formula & case & method & remark & result \\
\hline
Ge–Si bond oxidation in GeH(GeH$_3$)$_2$-SiH$_3$ (SiGe cluster model) by aqueous H$_2$O$_2$ & 3 more waters included explicitly, 1 mol dm⁻³ etchant, oxidation proceeds stepwise & ωB97M-V/SMD//B3LYP-D4 & this method missed its lab check & E$_{el}$(reactant complex) − E$_{el}$(separated reactants) -26.3 kJ mol⁻¹; E$_{elec}$ rel. to isolated reactants (TS1, Si-O formation, 2 × H transfer) 49.3 kJ mol⁻¹; electronic energy of the intermediate relative to the separated reactants (with the bond whole) 48.4 kJ/mol; electronic energy of the second transition state relative to the separated reactants (Ge-O forms, Ge-Si breaks, O-O breaks and 2 H transfers) 75.9 kJ/mol; ΔE$_{el}$(separated reactants → product complex) -455.5 kJ mol⁻¹ \\
H$_2$SO$_4$-induced splitting of WO$_2$(OH)-OWO$_2$OH (WO$_3$ model cluster) at its W–O bond under aqueous conditions & route starting with metal binding of the new group, in 1 M pre-associated etchant with 3 extra explicit solvent waters & ωB97M-V/SMD//B3LYP-D4 & this method missed its lab check; includes the metal's uptake of water; the metal may hold too few waters; forms with a further bridge, which can be much lower, were left out & E$_{el}$(reactant complex) − E$_{el}$(separated reactants) -77.9 kJ mol⁻¹; electronic energy of TS1 (W–O bond formation) relative to the isolated reactants -64.3 kJ mol⁻¹; electronic energy of the first intermediate (bond intact, new non-water ligand on the metal) relative to the separated reactants -110.6 kJ mol⁻¹; electronic energy of transition state 2, where the tungsten–oxygen bond forms, relative to infinitely separated reactants -75.9 kJ mol⁻¹; ΔE$_{elec}$ (separated reactants → Int2, bond intact, new metal-bound group other than H2O) -92.1 kJ mol⁻¹; TS3 electronic energy (W-O bond breaks, vs. free reactants) -40.7 kJ mol⁻¹ \\
aqueous cleavage of the Al-N bond of [Al(OH)3-NH2]⁻ (a cluster model of AlN in an alkali) by HF with H3O⁺ & route starting with metal binding of the new group, in 1 M pre-associated etchant with 3 extra explicit solvent waters & ωB97M-V/SMD//B3LYP-D4 & this method missed its lab check; includes the metal's uptake of water; the metal may hold too few waters & E$_{el}$(reactant complex) − E$_{el}$(separated reactants) -220.3 kJ mol⁻¹; E$_{elec}$ rel. to isolated reactants (TS1, Al-F formation, 3 × H transfer) -187.7 kJ mol⁻¹; ΔE$_{elec}$ (separated reactants → INT, bond intact, new metal-bound group other than H2O) -254.0 kJ mol⁻¹; E$_{el}$(TS2, Al–N cleavage) − E$_{el}$(separated reactants) -209.9 kJ mol⁻¹; ΔE$_{el}$(separated reactants → product complex) -265.9 kJ mol⁻¹ \\
wet-etch step in which aqueous H$_3$O⁺ hydrolyzes the Si-C bond of a Si(CH$_2$SiH$_3$)(OH)$_2$-CH$_2$SiH$_3$ cluster representing SiC or SiCO & 3 additional explicit water molecules, 1 M etchant, direct pathway without adduct formation & ωB97M-V/SMD//B3LYP-D4 & this method missed its lab check; probably too high, as the hydronium must stay beside the bond & E$_{el}$(reactant complex) − E$_{el}$(separated reactants) -39.7 kJ mol⁻¹; electronic energy of the first transition state relative to the separated reactants (H transfer) 93.4 kJ/mol; electronic energy of the intermediate relative to the separated reactants (with the bond whole) 66.2 kJ/mol; ΔE$_{el}$(separated reactants → product complex) -113.9 kJ mol⁻¹ \\
OH⁻ attack on a Ge(OH)$_3$-SnH$_3$ cluster representing GeSn with Ge–Sn bond rupture in aqueous medium & 3 additional explicit water molecules, 1 M etchant, associative mechanism & ωB97M-V/SMD//B3LYP-D4 & this method missed its lab check & E$_{el}$(reactant complex) − E$_{el}$(separated reactants) -66.7 kJ mol⁻¹; electronic energy of TS1 (Ge–O bond formation) relative to the isolated reactants -44.9 kJ mol⁻¹; relative electronic energy of the first intermediate (adduct, separated reactants = 0) -70.1 kJ mol⁻¹; E$_{el}$(TS2, Ge–Sn cleavage) − E$_{el}$(separated reactants) -27.1 kJ mol⁻¹; E$_{el}$(INT2, bond cleaved, new group on the center) − E$_{el}$(separated reactants) -45.7 kJ mol⁻¹; ΔE$_{el}$ of the H-transfer transition state TS3 vs. separated reactants 11.6 kJ mol⁻¹ \\
Si–N bond rupture upon HCl attack on the silicon nitride model compound Si(NHSiH$_3$)$_2$(OH)-NHSiH$_3$ in aqueous media & 3 extra explicit H2O, [preassociated etchant] = 1 M, associative mechanism & ωB97M-V/SMD//B3LYP-D4 & this method missed its lab check & E$_{el}$(reactant complex) − E$_{el}$(separated reactants) -54.9 kJ mol⁻¹; electronic energy of TS1 (Si–Cl bond formation) relative to the isolated reactants -28.1 kJ mol⁻¹; electronic energy of INT (adduct) relative to infinitely separated reactants -35.6 kJ mol⁻¹; E$_{el}$(TS2, Si–N cleavage) − E$_{el}$(separated reactants) -18.3 kJ mol⁻¹; ΔE$_{el}$(separated reactants → product complex) -33.8 kJ mol⁻¹ \\
wet-etch step in which liquid water breaks the Si-C bond of Si(CH$_2$SiH$_3$)$_2$(OH)-CH$_2$SiH$_3$ (cluster model for SiC or SiCO) & +3 explicit H2O, pure H2O, direct, no adduct & ωB97M-V/SMD//B3LYP-D4 & this method missed its lab check & E$_{el}$(reactant complex) − E$_{el}$(separated reactants) -34.0 kJ mol⁻¹; electronic energy of the transition state relative to the separated reactants (Si-O forms, Si-C breaks and H transfer) 145.4 kJ/mol; ΔE$_{el}$(separated reactants → product complex) -113.0 kJ mol⁻¹ \\
F⁻-induced Si–C bond rupture in Si(OH)$_3$-C(SiH$_3$)$_3$ (a molecular model of SiC or SiCO) in aqueous media & 3 additional explicit water molecules, 1 M etchant, associative mechanism & ωB97M-V/SMD//B3LYP-D4 & this method missed its lab check & E$_{el}$(reactant complex) − E$_{el}$(separated reactants) -66.0 kJ mol⁻¹; electronic energy of TS1 (Si–F bond formation) relative to the isolated reactants -32.9 kJ mol⁻¹; electronic energy of INT (adduct) relative to infinitely separated reactants -46.6 kJ mol⁻¹; electronic energy of TS2 (Si-C bond cleavage and H transfer) relative to the separated reactants 13.2 kJ mol⁻¹; ΔE$_{el}$(separated reactants → product complex) -112.1 kJ mol⁻¹ \\
Hf–O bond cleavage in Hf(OH)$_3$-OHf(OH)$_3$ (HfO$_2$ cluster model) by HF$_2$⁻ and NH$_4$⁺ in aqueous solution & route starting with metal binding of the new group, in 1 M pre-associated etchant with 3 extra explicit solvent waters & ωB97M-V/SMD//B3LYP-D4 & this method missed its lab check; includes the metal's uptake of water; the metal may hold too few waters; forms with a further bridge, which can be much lower, were left out & E$_{el}$(reactant complex) − E$_{el}$(separated reactants) -170.9 kJ mol⁻¹; electronic energy of TS1 (Hf–F bond formation) relative to the isolated reactants -161.1 kJ mol⁻¹; ΔE$_{elec}$ (separated reactants → INT, bond intact, new metal-bound group other than H2O) -242.6 kJ mol⁻¹; E$_{el}$(TS2, Hf–O cleavage) − E$_{el}$(separated reactants) -177.1 kJ mol⁻¹; ΔE$_{el}$(separated reactants → product complex) -208.2 kJ mol⁻¹ \\
Si–N bond rupture upon HF attack on the silicon nitride model compound SiF$_3$-NHSiH$_3$ in aqueous media & 3 additional explicit water molecules, 1 M etchant, associative mechanism & ωB97M-V/SMD//B3LYP-D4 & this method missed its lab check & E$_{el}$(reactant complex) − E$_{el}$(separated reactants) -21.6 kJ mol⁻¹; E$_{elec}$ rel. to isolated reactants (TS1, Si-F formation, 2 × H transfer) -17.5 kJ mol⁻¹; relative electronic energy of the first intermediate (adduct, separated reactants = 0) -64.7 kJ mol⁻¹; ΔE(TS2, 2 H transfers) relative to separated reactants -51.1 kJ mol⁻¹; electronic energy of the addition intermediate Int2 relative to the separated-reactant asymptote -81.2 kJ mol⁻¹; electronic energy change from the separated reactants to the third transition state, in which a new Si–O bond is formed -72.8 kJ mol⁻¹ \\
the aqueous cleavage of the Si-N bond of Si(NH2)3-NHCH3 (a cluster model of SiCN) by H3PO4 & 3 further explicit waters, etchant at 1 mol/L, associative path & ωB97M-V/SMD//B3LYP-D4 & this method missed its lab check & E$_{el}$(reactant complex) − E$_{el}$(separated reactants) -99.7 kJ mol⁻¹; electronic energy of the first transition state (Si–O bond formation with hydrogen transfer) with respect to the isolated reactants -82.1 kJ mol⁻¹; relative electronic energy of the first intermediate (adduct, separated reactants = 0) -181.5 kJ mol⁻¹; electronic energy of the second transition state (hydrogen transfer) with respect to the isolated reactants -143.7 kJ mol⁻¹; electronic energy of the addition intermediate Int2 relative to the separated-reactant asymptote -168.7 kJ mol⁻¹; electronic energy change from the separated reactants to the third transition state, in which a new Si–O bond is formed -149.6 kJ mol⁻¹ \\
aqueous cleavage of the Si-Cl bond of Si(OSiH3)2(OH)-Cl (a cluster model of SiO2 with leftover Cl) by water & pure water, 3 explicit water molecules added, via the associative pathway & ωB97M-V/SMD//B3LYP-D4 & this method missed its lab check & E$_{el}$(reactant complex) − E$_{el}$(separated reactants) -35.8 kJ mol⁻¹; electronic energy of TS1 (Si–O bond formation) relative to the isolated reactants -14.8 kJ mol⁻¹; electronic energy of INT (adduct) relative to infinitely separated reactants -28.0 kJ mol⁻¹; electronic energy of the second transition state (Si–Cl bond breaking with 2 hydrogen transfers) with respect to the isolated reactants -23.6 kJ mol⁻¹; ΔE$_{el}$(separated reactants → product complex) -75.4 kJ mol⁻¹ \\
aqueous cleavage of the Si-H bond of Si(OSiH3)(SiH3)(OH)-H (a cluster model of silicon with oxygen) by water & pure water, 3 explicit water molecules added, via the associative pathway & ωB97M-V/SMD//B3LYP-D4 & this method missed its lab check & E$_{el}$(reactant complex) − E$_{el}$(separated reactants) -34.7 kJ mol⁻¹; E$_{elec}$ rel. to isolated reactants (TS1, Si-O formation, 2 × H transfer) 33.9 kJ mol⁻¹; electronic energy of INT (adduct) relative to infinitely separated reactants 25.1 kJ mol⁻¹; electronic energy of the second transition state (Si–H bond breaking with hydrogen transfer) with respect to the isolated reactants 47.9 kJ mol⁻¹; ΔE$_{el}$(separated reactants → product complex) -97.2 kJ mol⁻¹ \\
aqueous cleavage of the Si-O bond of Si((CH2)3NH2)(OH)2-OSiH3 (a cluster model of a low-k film or a silane's monolayer) by water & pure water, 3 explicit water molecules added, via the associative pathway & ωB97M-V/SMD//B3LYP-D4 & this method missed its lab check & E$_{el}$(reactant complex) − E$_{el}$(separated reactants) -43.9 kJ mol⁻¹; electronic energy of TS1 (Si–O bond formation) relative to the isolated reactants 2.9 kJ mol⁻¹; relative electronic energy of the first intermediate (adduct, separated reactants = 0) 1.0 kJ mol⁻¹; electronic energy of the second transition state (hydrogen transfer) with respect to the isolated reactants 2.6 kJ mol⁻¹; electronic energy of the addition intermediate Int2 relative to the separated-reactant asymptote -14.6 kJ mol⁻¹; TS3 electronic energy (Si-O bond breaks, vs. free reactants) -2.9 kJ mol⁻¹ \\
HF$_2$⁻ attack on a Si(OH)F$_2$-OSiH$_3$ cluster representing SiO$_2$ with Si–O bond rupture in aqueous medium & 3 additional explicit water molecules, 1 M etchant, associative mechanism & ωB97M-V/SMD//B3LYP-D4 & this method missed its lab check & E$_{el}$(reactant complex) − E$_{el}$(separated reactants) -42.4 kJ mol⁻¹; electronic energy of TS1 (Si–F bond formation) relative to the isolated reactants -41.5 kJ mol⁻¹; relative electronic energy of the first intermediate (adduct, separated reactants = 0) -77.0 kJ mol⁻¹; electronic energy of the second transition state relative to the separated reactants (Si-F forms and H transfer) -46.0 kJ/mol; electronic energy of the addition intermediate Int2 relative to the separated-reactant asymptote -71.7 kJ mol⁻¹; ΔE$_{el}$ of the H-transfer transition state TS3 vs. separated reactants -72.3 kJ mol⁻¹ \\
Si–O bond cleavage in Si(OSiH$_3$)$_2$(OH)-OSiH$_3$ (SiO$_2$ cluster model) by OH⁻ and N(CH$_3$)$_4$⁺ in aqueous solution & 3 extra explicit H2O, [preassociated etchant] = 1 M, associative mechanism & ωB97M-V/SMD//B3LYP-D4 & this method missed its lab check & E$_{el}$(reactant complex) − E$_{el}$(separated reactants) -96.8 kJ mol⁻¹; electronic energy of the first transition state (Si–O bond formation with hydrogen transfer) with respect to the isolated reactants -44.7 kJ mol⁻¹; electronic energy of INT (adduct) relative to infinitely separated reactants -102.4 kJ mol⁻¹; E$_{el}$(TS2, Si–O cleavage) − E$_{el}$(separated reactants) -70.7 kJ mol⁻¹; ΔE$_{el}$(separated reactants → product complex) -96.4 kJ mol⁻¹ \\
hydrolytic cleavage of the germanium–oxygen bond of the GeO$_2$ model compound GeCl(OH)$_2$-OGeH$_3$ by H$_3$O⁺ in aqueous acid & 3 additional explicit water molecules, 1 M etchant, associative mechanism & ωB97M-V/SMD//B3LYP-D4 & this method missed its lab check & E$_{el}$(reactant complex) − E$_{el}$(separated reactants) -45.4 kJ mol⁻¹; electronic energy of the first transition state (Ge–O bond formation with hydrogen transfer) with respect to the isolated reactants -17.7 kJ mol⁻¹; relative electronic energy of the first intermediate (adduct, separated reactants = 0) -31.6 kJ mol⁻¹; electronic energy of the second transition state (hydrogen transfer) with respect to the isolated reactants -26.2 kJ mol⁻¹; electronic energy of the addition intermediate Int2 relative to the separated-reactant asymptote -42.0 kJ mol⁻¹; TS3 electronic energy (Ge-O bond breaks, vs. free reactants) -20.9 kJ mol⁻¹ \\
hydrolytic cleavage of Ge–H by liquid water in the Ge(SiH$_3$)F$_2$–H cluster representing SiGe & pure water, 3 explicit water molecules added, via the associative pathway & ωB97M-V/SMD//B3LYP-D4 & this method missed its lab check & E$_{el}$(reactant complex) − E$_{el}$(separated reactants) -29.3 kJ mol⁻¹; electronic energy of the first transition state (Ge–O bond formation with hydrogen transfer) with respect to the isolated reactants 12.3 kJ mol⁻¹; electronic energy of INT (adduct) relative to infinitely separated reactants -17.8 kJ mol⁻¹; electronic energy of the second transition state (Ge–H bond breaking with hydrogen transfer) with respect to the isolated reactants 81.1 kJ mol⁻¹; ΔE$_{el}$(separated reactants → product complex) -30.1 kJ mol⁻¹ \\
Ge–Si bond scission in aqueous Ge(SiH$_3$)(OH)$_2$-SiH$_3$, a molecular model of SiGe, by H2O with the aid of HF & 3 additional explicit water molecules, 1 M etchant, direct pathway without adduct formation & ωB97M-V/SMD//B3LYP-D4 & this method missed its lab check & E$_{el}$(reactant complex) − E$_{el}$(separated reactants) -46.5 kJ mol⁻¹; electronic energy of the transition state relative to the separated reactants (Ge-O forms, Ge-Si breaks and H transfer) 107.1 kJ/mol; ΔE$_{el}$(separated reactants → product complex) -55.0 kJ mol⁻¹ \\
aqueous cleavage of the Si-O bond of Si(OH)2-O in the ring Si(OH)2O(SiH2O)4 (a cluster model of SiO2) by acid hydrolysis with H3O⁺ & 3 additional explicit water molecules, 1 M etchant, associative mechanism & ωB97M-V/SMD//B3LYP-D4 & this method missed its lab check; probably too high, as the hydronium must stay beside the bond & E$_{el}$(reactant complex) − E$_{el}$(separated reactants) -43.2 kJ mol⁻¹; electronic energy of TS1 (Si–O bond formation) relative to the isolated reactants 1.0 kJ mol⁻¹; relative electronic energy of the first intermediate (adduct, separated reactants = 0) -6.4 kJ mol⁻¹; electronic energy of the second transition state (hydrogen transfer) with respect to the isolated reactants 12.5 kJ mol⁻¹; electronic energy of the addition intermediate Int2 relative to the separated-reactant asymptote 6.7 kJ mol⁻¹; electronic energy of the third transition state relative to the separated reactants (Si-O breaks and 2 H transfers) 16.8 kJ/mol \\
the aqueous cleavage of the Ge-Ge bond of GeH(GeH3)(SiH3)-GeH3 (a cluster model of SiGe) by F⁻ & 3 further explicit waters, etchant at 1 mol/L, direct path with no adduct & ωB97M-V/SMD//B3LYP-D4 & this method missed its lab check & E$_{el}$(reactant complex) − E$_{el}$(separated reactants) -25.6 kJ mol⁻¹; E$_{el}$(INT, bond broken, new group on the center) − E$_{el}$(separated reactants) 79.7 kJ mol⁻¹; electronic energy of the second transition state relative to the separated reactants (Ge-O forms and H transfer) 116.4 kJ/mol; ΔE$_{el}$(separated reactants → product complex) 21.7 kJ mol⁻¹ \\
the aqueous oxidation of the Ge-Ge bond of Ge(SiH3)2(OH)-GeH3 (a cluster model of SiGe) by peracetic acid & 3 further explicit waters, etchant at 1 mol/L, one-step oxidation & ωB97M-V/SMD//B3LYP-D4 & this method missed its lab check & E$_{el}$(reactant complex) − E$_{el}$(separated reactants) -42.6 kJ mol⁻¹; ΔE$_{el}$(separated reactants → product complex) -419.0 kJ mol⁻¹ \\
aqueous cleavage of the Si-H bond of Si(SiH3)3-H (a cluster model of silicon) by OH⁻ with N(CH3)4⁺ & 3 extra explicit H2O, [preassociated etchant] = 1 M, associative mechanism & ωB97M-V/SMD//B3LYP-D4 & this method missed its lab check & E$_{el}$(reactant complex) − E$_{el}$(separated reactants) -25.3 kJ mol⁻¹; electronic energy of TS1 (Si–O bond formation) relative to the isolated reactants -16.8 kJ mol⁻¹; relative electronic energy of the first intermediate (adduct, separated reactants = 0) -37.5 kJ mol⁻¹; E$_{el}$(TS2, Si–H cleavage) − E$_{el}$(separated reactants) 8.7 kJ mol⁻¹; E$_{el}$(INT2, bond cleaved, new group on the center) − E$_{el}$(separated reactants) 11.4 kJ mol⁻¹; TS3 electronic energy relative to the sum of the isolated reactant energies (2-fold H transfer) 28.3 kJ mol⁻¹ \\
aqueous cleavage of the Si-O bond of Si(CH3)3-OSi(OH)3 (a cluster model of a silylated oxide or low-k film) by H3PO4 with H3O⁺ & 3 extra explicit H2O, [preassociated etchant] = 1 M, direct route, no adduct & ωB97M-V/SMD//B3LYP-D4 & this method missed its lab check & E$_{el}$(reactant complex) − E$_{el}$(separated reactants) -55.8 kJ mol⁻¹; electronic energy of the transition state relative to the separated reactants (Si-O forms, Si-O breaks and 2 H transfers) 26.7 kJ/mol; ΔE$_{el}$(separated reactants → product complex) -54.0 kJ mol⁻¹ \\
aqueous cleavage of the Sn-O bond of Sn(OH)3-OZn(OH)(H2O)2 (a cluster model of an oxide of In, Ga, Zn or Sn, such as IGZO or ITO) by water & hydrolysis in pure water, 3 additional explicit water molecules & ωB97M-V/SMD//B3LYP-D4 & this method missed its lab check; includes the metal's uptake of water; the metal may hold too few waters; forms with a further bridge, which can be much lower, were left out & E$_{el}$(reactant complex) − E$_{el}$(separated reactants) -160.6 kJ mol⁻¹; classical barrier height for Sn–O bond rupture relative to separated reactants -108.0 kJ mol⁻¹; ΔE$_{el}$(separated reactants → product complex) -122.1 kJ mol⁻¹ \\
Si–O bond cleavage by aqueous NH$_2$O⁻ in the low-k organosilicate cluster model Si(OSiH$_3$)$_2$(CH$_3$)-OSiH$_3$ & 3 additional explicit water molecules, 1 M etchant, associative mechanism & ωB97M-V/SMD//B3LYP-D4 & this method missed its lab check & E$_{el}$(reactant complex) − E$_{el}$(separated reactants) -31.8 kJ mol⁻¹; electronic energy of TS1 (Si–O bond formation) relative to the isolated reactants -13.4 kJ mol⁻¹; electronic energy of INT (adduct) relative to infinitely separated reactants -68.3 kJ mol⁻¹; E$_{el}$(TS2, Si–O cleavage) − E$_{el}$(separated reactants) -27.4 kJ mol⁻¹; ΔE$_{el}$(separated reactants → product complex) -51.7 kJ mol⁻¹ \\
the aqueous cleavage of the Si-Cl bond of SiCl(OH)2-Cl by water & 3 further explicit waters, in pure water, associative path & ωB97M-V/SMD//B3LYP-D4 & this method missed its lab check & E$_{el}$(reactant complex) − E$_{el}$(separated reactants) -43.4 kJ mol⁻¹; electronic energy of TS1 (Si–O bond formation) relative to the isolated reactants -21.1 kJ mol⁻¹; electronic energy of INT (adduct) relative to infinitely separated reactants -35.6 kJ mol⁻¹; ΔE$_{el}$(separated reactants → product complex) -75.6 kJ mol⁻¹ \\
aqueous cleavage of the Si-O bond of Si(OH)3-OCH3 (a cluster model of deposited SiO2) by HF & 3 additional explicit water molecules, 1 M etchant, associative mechanism & ωB97M-V/SMD//B3LYP-D4 & this method missed its lab check & E$_{el}$(reactant complex) − E$_{el}$(separated reactants) -39.1 kJ mol⁻¹; electronic energy of TS1 (Si–F bond formation) relative to the isolated reactants -3.8 kJ mol⁻¹; relative electronic energy of the first intermediate (adduct, separated reactants = 0) -32.0 kJ mol⁻¹; ΔE(TS2, 2 H transfers) relative to separated reactants -23.9 kJ mol⁻¹; electronic energy of the addition intermediate Int2 relative to the separated-reactant asymptote -54.3 kJ mol⁻¹; TS3 electronic energy (Si-O bond breaks, vs. free reactants) -47.2 kJ mol⁻¹ \\
aqueous cleavage of the Si-Cl bond of Si(OSiH3)3-Cl (a cluster model of SiO2 with leftover Cl) by F⁻ & 3 additional explicit water molecules, 1 M etchant, associative mechanism & ωB97M-V/SMD//B3LYP-D4 & this method missed its lab check & E$_{el}$(reactant complex) − E$_{el}$(separated reactants) -29.8 kJ mol⁻¹; electronic energy of TS1 (Si–F bond formation) relative to the isolated reactants -50.8 kJ mol⁻¹; electronic energy of INT (adduct) relative to infinitely separated reactants -85.6 kJ mol⁻¹; E$_{el}$(TS2, Si–Cl cleavage) − E$_{el}$(separated reactants) -71.9 kJ mol⁻¹; ΔE$_{el}$(separated reactants → product complex) -130.4 kJ mol⁻¹ \\
aqueous cleavage of the Si-N bond of Si(SiH3)(NH2)2-NHSiH3 (a cluster model of silicon-rich nitride) by HF2⁻ & 3 additional explicit water molecules, 1 M etchant, associative mechanism & ωB97M-V/SMD//B3LYP-D4 & this method missed its lab check & E$_{el}$(reactant complex) − E$_{el}$(separated reactants) -46.9 kJ mol⁻¹; electronic energy of TS1 (Si–F bond formation) relative to the isolated reactants -45.1 kJ mol⁻¹; relative electronic energy of the first intermediate (adduct, separated reactants = 0) -111.9 kJ mol⁻¹; electronic energy of transition state 2, where the silicon–fluorine bond forms, relative to infinitely separated reactants -50.6 kJ mol⁻¹; electronic energy of the addition intermediate Int2 relative to the separated-reactant asymptote -85.7 kJ mol⁻¹; ΔE$_{el}$ of the H-transfer transition state TS3 vs. separated reactants -54.4 kJ mol⁻¹ \\
aqueous Si-N scission with the HF/H$_3$O⁺ pair as the etchant (Si(CH$_2$SiH$_3$)(OH)$_2$-NHSiH$_3$ cluster for SiCN) & 3 extra explicit H2O, [preassociated etchant] = 1 M, associative mechanism & ωB97M-V/SMD//B3LYP-D4 & this method missed its lab check & E$_{el}$(reactant complex) − E$_{el}$(separated reactants) -63.7 kJ mol⁻¹; electronic energy of TS1 (Si–F bond formation) relative to the isolated reactants -44.4 kJ mol⁻¹; electronic energy of INT (adduct) relative to infinitely separated reactants -100.6 kJ mol⁻¹; E$_{el}$(TS2, Si–N cleavage) − E$_{el}$(separated reactants) -83.6 kJ mol⁻¹; ΔE$_{el}$(separated reactants → product complex) -142.9 kJ mol⁻¹ \\
wet-chemical oxidation of the Ge–Ge bond in the germanium model GeH$_2$(GeH$_3$)-GeH$_3$ with aqueous H$_2$SO$_5$ as the oxidant & +3 explicit H2O, [preassociated etchant] = 1 M, one-step oxidation & ωB97M-V/SMD//B3LYP-D4 & this method missed its lab check & E$_{el}$(reactant complex) − E$_{el}$(separated reactants) -23.6 kJ mol⁻¹; ΔE$_{el}$(separated reactants → product complex) -410.1 kJ mol⁻¹ \\